DFT results

Task: estimate the DFT-r2SCAN result for ScTaGe in P4/nmm, No. 129.
Answer: mass per unit volume 8.72 g/cm³, formation energy ΔE_cp relative to the most competing phases -8 meV/atom, E_coh per atom 5.96 eV atom⁻¹ and electronic DOS g(E_F) 0.45 per eV per atom

Task: estimate the DFT-r2SCAN result for Th2U2Hf5P10 in P-1, No. 2.
Answer: mass per unit volume 8.70 g/cm³, formation energy ΔE_cp relative to the most competing phases 64 meV/atom, E_coh per atom 6.05 eV atom⁻¹ and electronic DOS g(E_F) 0.39 per eV per atom